ZnSr2Ba in P4mm, Ba_Sr^0 (12-fold site), 32-atom host supercell by DFT-HSE06 -> electronic DOS in a window of about ±0.4 eV centered on the Fermi energy 0.885 states/eV per atom
YGeBi in Cmcm, Y_Bi^0, 30-atom host supercell by TM -> electronic DOS in a window of about ±0.4 eV centered on the Fermi energy 0.419 states/eV per atom
TaNi7 in P-6m2, neutral Ni vacancy (site 3 of 3), 24-atom cell by DFT-r2SCAN -> electronic DOS in a window of about ±0.4 eV centered on the Fermi energy 1.353 states/eV per atom
Pd6ScSb in P4/mmm, Ga_Sb, 1/4 substitution by DFT-PBEsol -> electronic DOS in a window of about ±0.4 eV centered on the Fermi energy 0.469 states/eV per atom
Pt8AlMg15 in Imm2 by MS-PBEl -> electronic DOS in a window of about ±0.4 eV centered on the Fermi energy 0.317 states/eV per atom
Zn4CuCoMn2 in Pmmm by BEEF-vdW -> electronic DOS in a window of about ±0.4 eV centered on the Fermi energy 0.570 states/eV per atom, spin polarization P close to the Fermi level -40.60 %, largest local magnetic moment (spin contribution) 3.041 μ_B
GaNi2O4 in I4_1/amd, Zn_Ga, 1/4 substitution by DFT-r2SCAN -> electronic DOS in a window of about ±0.4 eV centered on the Fermi energy 0.399 states/eV per atom, spin polarization P close to the Fermi level 98.46 %, net spin magnetic moment per cell 11 μ_B, largest local magnetic moment (spin contribution) 1.256 μ_B
Rh4YGe2 in P4_2/mnm, Cu_Rh, 1/16 substitution by DFT-r2SCAN -> electronic DOS in a window of about ±0.4 eV centered on the Fermi energy 0.603 states/eV per atom
GaIr3Sc2 in P-3m1, In_Ga, 1/6 substitution by DFT-r2SCAN (remark: doubtful) -> electronic DOS in a window of about ±0.4 eV centered on the Fermi energy 0.200 states/eV per atom
Ta3B2 in P4/mbm, Ti_Ta (12-fold site), 1/18 substitution by r2SCAN+D3(BJ) -> electronic DOS in a window of about ±0.4 eV centered on the Fermi energy 0.300 states/eV per atom
Zr3N in R-3c, neutral B interstitial, 32-atom cell by DFT-PBEsol -> electronic DOS in a window of about ±0.4 eV centered on the Fermi energy 0.760 states/eV per atom
Al6CuCo in Pmmm, Vac_Co^0, 32-atom host supercell by DFT-HSE06 -> electronic DOS in a window of about ±0.4 eV centered on the Fermi energy 0.350 states/eV per atom
SnRhSr in P4/nmm, B_i^0, 24-atom host supercell by DFT-r2SCAN -> electronic DOS in a window of about ±0.4 eV centered on the Fermi energy 0.731 states/eV per atom
Pd7Co in C2/m by DFT-PBEsol -> electronic DOS in a window of about ±0.4 eV centered on the Fermi energy 1.409 states/eV per atom, spin polarization P close to the Fermi level -34.90 %, largest local magnetic moment (spin contribution) 2.164 μ_B
4Hc-TaSe2, Na_Ta (site 1 of 2), 1/12 substitution by r2SCAN+D3(BJ) (remark: doubtful: a label or description may not fit the structure that was computed) -> electronic DOS in a window of about ±0.4 eV centered on the Fermi energy 0.547 states/eV per atom
Pd2Ge3 in Pnma by r2SCAN-L -> electronic DOS in a window of about ±0.4 eV centered on the Fermi energy 0.258 states/eV per atom
FeMn4Ge3 in P-31m, Vac_Fe^0, 32-atom host supercell by DFT-HSE06 -> electronic DOS in a window of about ±0.4 eV centered on the Fermi energy 0.310 states/eV per atom, spin polarization P close to the Fermi level -25.73 %, net spin magnetic moment per cell 63.76 μ_B, largest local magnetic moment (spin contribution) 3.841 μ_B
Zr3C2Sn MAX phase by HISS -> electronic DOS in a window of about ±0.4 eV centered on the Fermi energy 0.218 states/eV per atom
Pt3Ag5 in R-3m, neutral Ag vacancy (site 3 of 3), 32-atom cell by DFT-PBEsol -> electronic DOS in a window of about ±0.4 eV centered on the Fermi energy 0.447 states/eV per atom
Pt13Ag3 in Amm2, neutral Pt-on-Ag antisite (next to 2 Ag and 10 Pt), 32-atom cell by DFT-r2SCAN -> electronic DOS in a window of about ±0.4 eV centered on the Fermi energy 1.225 states/eV per atom
Bi2PdZr6 in P31m, Cd_Bi, 1/6 substitution by DFT-HSE06 -> electronic DOS in a window of about ±0.4 eV centered on the Fermi energy 0.593 states/eV per atom
Ni4Zn3Ge in Fmmm by DFT (LDA) -> electronic DOS in a window of about ±0.4 eV centered on the Fermi energy 0.481 states/eV per atom
Ca5Bi3 in P63/mcm, Ge substituting for Bi, 1 in 12 by DFT (LDA) -> electronic DOS in a window of about ±0.4 eV centered on the Fermi energy 0.322 states/eV per atom
NiFe3Mn3 in R3m, Ru_Fe (next to 6 Fe, 5 Mn and 3 Ni), 1/12 substitution by DFT-r2SCAN (remark: doubtful: the cells may be in different spin or electronic states, so their differences needn't come from the stated change) -> electronic DOS in a window of about ±0.4 eV centered on the Fermi energy 0.750 states/eV per atom, spin polarization P close to the Fermi level -37.31 %, net spin magnetic moment per cell 77.73 μ_B, largest local magnetic moment (spin contribution) 3.720 μ_B
SnSc4Se3 in Cmmm by DFT-HSE06 -> electronic DOS in a window of about ±0.4 eV centered on the Fermi energy 0.356 states/eV per atom
Mg5Sr2Si3 in Cmm2, Y_Sr (12-fold site), 1/6 substitution by DFT-r2SCAN -> electronic DOS in a window of about ±0.4 eV centered on the Fermi energy 0.285 states/eV per atom
AlInSc2C in P4/mmm by r2SCAN+SOC -> electronic DOS in a window of about ±0.4 eV centered on the Fermi energy 0.232 states/eV per atom
AlB2-type YB2, O_B, 1/16 substitution by DFT (LDA) -> electronic DOS in a window of about ±0.4 eV centered on the Fermi energy 0.284 states/eV per atom
AlCr2VB4 in Pmmm, W_V, 1/4 substitution by TM -> electronic DOS in a window of about ±0.4 eV centered on the Fermi energy 0.378 states/eV per atom
Nb3S2 in I4/mmm by r2SCAN+D3(BJ) -> electronic DOS in a window of about ±0.4 eV centered on the Fermi energy 0.521 states/eV per atom
Y4Si3 in I-43d, O_i^0, 28-atom host supercell by DFT-r2SCAN (remark: doubtful: the average over energy may be far from the value at the Fermi level itself, and can even change the other way) -> electronic DOS in a window of about ±0.4 eV centered on the Fermi energy 0.322 states/eV per atom
Ni5GeAs in P4/mmm, Vac_Ni^0 (10-fold site), 28-atom host supercell by DFT-HSE06 -> electronic DOS in a window of about ±0.4 eV centered on the Fermi energy 0.372 states/eV per atom